First-principles data

compound	space group	case	theory	remark	result
alpha-Al2O3	R-3c	C on Al's site next to La on Al's site, charge +1	r²SCAN	such values missed their lab check, which had only other elements	initial-state Al 2p binding-energy shift from the perfect crystal (one atom 3.1 Å from the defect's centre) 0.80 eV; initial-state Al 2p binding-energy shift from the perfect crystal (one atom 4.3 Å from the defect's centre) 0.62 eV; initial-state Al 2p binding-energy shift from the perfect crystal (one atom 4.4 Å from the defect's centre) 0.69 eV
zinc-blende AlAs	F-43m	C on As's site next to O on As's site, charge 0	r²SCAN	such values missed their lab check, which had only other elements; one k-point can split like atoms by about 0.3 eV	initial-state Al 2p binding-energy shift from the perfect crystal (one atom 1.9 Å from the defect's centre) 0.40 eV; initial-state Al 2p binding-energy shift from the perfect crystal (mean over 2 atoms 2.8 Å from the defect's centre) 0.74 eV; initial-state Al 2p binding-energy shift from the perfect crystal (mean over 2 atoms 2.9 Å from the defect's centre) -0.05 eV; initial-state Al 2p binding-energy shift from the perfect crystal (one atom 3.8 Å from the defect's centre) 0.78 eV; initial-state Al 2p binding-energy shift from the perfect crystal (one atom 4.0 Å from the defect's centre) -0.15 eV; initial-state Al 2p binding-energy shift from the perfect crystal (one atom 4.2 Å from the defect's centre) -0.09 eV
rhombohedral lanthanum aluminum oxide	R-3c, no. 167	vacancy–F defect pair (V_{Al}–F_{O}), charge state -2	r²SCAN	such values missed their lab check, which had only other elements	initial-state Al 2p binding-energy shift from the perfect crystal (one atom 3.9 Å from the defect's centre) -0.46 eV; initial-state Al 2p binding-energy shift from the perfect crystal (one atom 4.0 Å from the defect's centre) -0.46 eV; initial-state Al 2p binding-energy shift from the perfect crystal (one atom 4.8 Å from the defect's centre) -0.46 eV